| Crystal | Symmetry | System | Theory | Remark | Result |
|---|---|---|---|---|---|
| bare TiN(100) | - | F atom (in C2F3O2; bonded to C; one of 3 alike) of reacted CF3COOH (split into C2F3O2 (on Ti) and H (on N)), coverage 0.86 per nm² | r2SCAN on r2SCAN+rVV10 geometries | other products may be lower | ground-state Bader charge of F -0.67 e |
| hydroxylated monoclinic HfO2(-111), with 2.3 terminal OH and 2.3 bridging OH per nm² | - | F atom (bonded to C, and to Hf of the surface) of intact adsorbed hexafluorobutadiene, coverage 0.76 per nm² | r2SCAN on r2SCAN+rVV10 geometries | a bond of the surface opens | ground-state Bader charge of F -0.69 e; q_Bader(F) with the core hole (hole charge included) 0.03 e; extra electrons in the adsorbate's Bader volumes with the core hole relative to the ground state (overestimate of charge transfer) 0.13 |
| 4H-SiC | P63mc | P on Si's site next to interstitial F, 4H polytype, charge 0, on the Si site with 4 C at 1.88 to 1.89 Å, atom: F with 3 Si at 1.86 to 1.88 Å and 6 C at 2.24 to 2.29 Å, part of the defect | DFT (r2SCAN) | - | ground-state Bader charge of F -0.97 e |
| pristine molybdenum (110) substrate | - | F atom (in F3W; bonded to W) of the adsorbed product of the step WF4* → WF3* + F* (earlier: WF6 dissociates at its bond to F, then the fragment gives F to the face), coverage 0.89 × 10¹⁴ cm⁻² | r2SCAN on r2SCAN+rVV10 geometries | the product may have lower forms | ground-state Bader charge of F -0.65 e; q_Bader(F) with the core hole (hole charge included) 0.01 e; extra electrons in the adsorbate's Bader volumes with the core hole relative to the ground state (overestimate of charge transfer) 0.92 |
| F/a-Al2O3 at 7.2 F atoms nm⁻² | - | surface F atom (bonded to Al; accepting an H bond from F; 0.4 Å above the adsorbate-free surface's top heavy atom) beside intact adsorbed HF, coverage 0.90 × 10¹⁴ cm⁻² | r2SCAN on r2SCAN+rVV10 geometries | one small patch, and a learned potential made the glass; the surface is metastable, as it has a lower form; at best metastable, as a reacted form is lower; a bond of the surface opens | ground-state Bader charge of F -0.82 e; q_Bader(F) with the core hole (hole charge included) 0.00 e |
| gaseous tetrafluorooxotungsten (WOF4) | - | F atom (bonded to W; one of 4 alike), in the isolated-molecule limit | r2SCAN on r2SCAN+rVV10 geometries | - | ground-state Bader charge of F -0.60 e; q_Bader(F) with the core hole (hole charge included) 0.07 e |
| clean (110) surface of RuAl | - | F atom (bonded to C; one of 2 alike) of intact adsorbed CF3, coverage 1.00 × 10¹⁴ cm⁻² | r2SCAN on r2SCAN+rVV10 geometries | at best metastable, as a reacted form is lower | ground-state Bader charge of F -0.69 e; q_Bader(F) with the core hole (hole charge included) 0.01 e; extra electrons in the adsorbate's Bader volumes with the core hole relative to the ground state (overestimate of charge transfer) 0.46 |
| F/Si(100)-(2×1) (1 ML, one F per dimer atom) | - | surface F atom (bonded to Hf of the adsorbate; 0.2 Å below the adsorbate-free surface's top heavy atom) beside reacted HfCl4 (split into Cl3FHf (with F from the slab, on F) and Cl (on Si)), coverage 0.85 × 10¹⁴ cm⁻² | r2SCAN on r2SCAN+rVV10 geometries | other products may be lower | ground-state Bader charge of F -0.71 e; q_Bader(F) with the core hole (hole charge included) 0.01 e |
| ZnO (zinc(II) oxide) | - | nearest-neighbor Cu_{Zn}–F_{O} pair, charge 0, atom: F with 3 Zn at 2.06 to 2.08 Å, part of the defect | DFT (r2SCAN) | - | ground-state Bader charge of F -0.80 e |
| IrAl | Pm-3m | F trapped at a vacancy of Ir, F next to 6 Al | DFT (r2SCAN) | the real crystal is probably full of vacancies, unlike this ideal one | Bader charge on F -0.99 e; Bader atomic volume of fluorine 9.9 Å3 |
| clean (110) surface of NiAl | - | F atom (in F5W; bonded to W; one of 2 alike) of reacted WF6 (split into F5W (on Al and Ni) and F (on Al)), coverage 1.08 × 10¹⁴ cm⁻² | r2SCAN on r2SCAN+rVV10 geometries | other products may be lower | ground-state Bader charge of F -0.59 e; q_Bader(F) with the core hole (hole charge included) 0.02 e; extra electrons in the adsorbate's Bader volumes with the core hole relative to the ground state (overestimate of charge transfer) 0.83; range of initial-state F 1s core-level shifts among like atoms (max − min) 0.22 eV |
| AlN(10-10) fully covered with Al-NH2 and N-H groups (one NH2 per top Al, one H per top N) | - | F atom (in F5W; bonded to W; accepting 2 H bonds from N; one of 4 alike) of the adsorbed product of the step N-H* + WF6 → N-WF5* + HF, coverage 1.08 × 10¹⁴ cm⁻² | r2SCAN on r2SCAN+rVV10 geometries | the product may have lower forms | ground-state Bader charge of F -0.73 e; q_Bader(F) with the core hole (hole charge included) -0.01 e; extra electrons in the adsorbate's Bader volumes with the core hole relative to the ground state (overestimate of charge transfer) 0.18; range of initial-state F 1s core-level shifts among like atoms (max − min) 0.31 eV |
| GaN (gallium(III) nitride) | - | nearest-neighbor F_{N}–Va_{Ga} pair, charge -1, atom: F with 3 Ga at 2.06 to 2.09 Å, part of the defect | DFT (r2SCAN) | - | ground-state Bader charge of F -0.80 e |
| an extra F atom in amorphous Mo2C | - | in one cell, at the highest saddle of the easiest endless path, with nearby atoms Mo 2.04, Mo 2.06, Mo 2.24, Mo 2.36, Mo 2.49 Å away | DFT (r2SCAN) | a learned potential made the glass | Bader charge on F -0.81 e; partial atomic volume Ω_F (rough estimate) 10.4 Å3; maximum host-atom displacement d_max (found for molybdenum) 0.71 Å |
| quartz (silicon dioxide) | P3_221, #154 | nearest-neighbor F_{O}–Zr_{Si} pair, charge +1, atom: F with 1 Si at 1.59 Å, part of the defect | DFT (r2SCAN) | - | ground-state Bader charge of F -0.84 e |
| clean (010) face of orthorhombic NiSi (Pnma, shortest axis b) | - | F atom (bonded to Si of the surface) of reacted CF2 (split into CF (on Ni and Si) and F (on Si)), coverage 0.89 × 10¹⁴ cm⁻² | r2SCAN on r2SCAN+rVV10 geometries | the thin slab distorts; the surface is metastable, as it has a lower form; other products may be lower | ground-state Bader charge of F -0.87 e; q_Bader(F) with the core hole (hole charge included) -0.09 e; extra electrons in the adsorbate's Bader volumes with the core hole relative to the ground state (overestimate of charge transfer) 0.24 |
| Si2N2O (disilicon dinitride oxide) | Cmc2_1, #36 | nearest-neighbor F_{O}–N_{O} pair, charge 0, atom: F with 2 Si at 1.78 Å, part of the defect | DFT (r2SCAN) | - | ground-state Bader charge of F -0.92 e |
| clean CoSi2(111) with the surface stacking sequence Si/Co/Si | - | F atom (bonded to Si; one of 2 alike) of intact adsorbed SiF2, coverage 0.91 × 10¹⁴ cm⁻² | r2SCAN on r2SCAN+rVV10 geometries | - | ground-state Bader charge of F -0.84 e; q_Bader(F) with the core hole (hole charge included) -0.06 e; extra electrons in the adsorbate's Bader volumes with the core hole relative to the ground state (overestimate of charge transfer) 0.78 |
| pristine copper (111) substrate | - | F atom (bonded to Al) of intact adsorbed AlF3, coverage 1.14 × 10¹⁴ cm⁻² | r2SCAN on r2SCAN+rVV10 geometries | - | ground-state Bader charge of F -0.85 e; q_Bader(F) with the core hole (hole charge included) -0.04 e; extra electrons in the adsorbate's Bader volumes with the core hole relative to the ground state (overestimate of charge transfer) 0.47 |
| Ir(111), with a quarter layer of O in fcc hollows (2×2) | - | F atom (in a molecule with no bond to the surface; bonded to Cl; F-Cl 1.66 Å) of intact adsorbed ClF3, coverage 0.98 per nm² | r2SCAN on r2SCAN+rVV10 geometries | partly dissociated, with a bond stretched by over 18%; at best metastable, as a reacted form is lower; a charge-transfer final state, so the main line may lie higher | q_Bader(F) with the core hole (hole charge included) 0.05 e; extra electrons in the adsorbate's Bader volumes with the core hole relative to the ground state (overestimate of charge transfer) 0.90 |
| TiAl3 (titanium trialuminide) | I4/mmm, #139 | one F atom captured by the Ti monovacancy, F adjacent to 3 Al | DFT (r2SCAN) | - | Bader charge on F -1.04 e; Bader atomic volume of fluorine 11.8 Å3 |
| pristine surface of amorphous InGaZnO4 | - | F atom (bonded to W, and to Ga of the surface) of intact adsorbed WF6, coverage 0.86 × 10¹⁴ cm⁻² | r2SCAN on r2SCAN+rVV10 geometries | one small patch, and a learned potential made the glass; partly dissociated, with a bond stretched by over 18%; a bond of the surface opens | ground-state Bader charge of F -0.71 e; q_Bader(F) with the core hole (hole charge included) 0.00 e; extra electrons in the adsorbate's Bader volumes with the core hole relative to the ground state (overestimate of charge transfer) 0.21 |
| Ru (ruthenium metal) | Fm-3m, #225 | interstitial F atom at an intrinsic stacking fault (ISF) on (111) | r2SCAN (VASP) | - | fluorine Bader net charge at the most energetically favourable site within the fault -0.7 e; distance from F to its nearest Ru neighbour at the most energetically favourable site in the fault 1.987 Å; Bader charge of F far from the fault -0.6 e; minimum F–Ru distance far from the fault plane 1.989 Å; ΔV_rel at a site remote from the fault plane 13.7 Å3 |
| additional F atom in a-Ti35Al15N50 | - | in one cell, at the most stable site, with nearby atoms Al 1.84, Ti 2.15, Ti 2.35, Ti 2.47 Å away | DFT (r2SCAN) | a learned potential made the glass | Bader charge on F -0.89 e; partial atomic volume Ω_F (rough estimate) 5.8 Å3; change in the cell's magnetic moment on adding F -1.63 μB; maximum host-atom displacement d_max (found for titanium) 0.30 Å |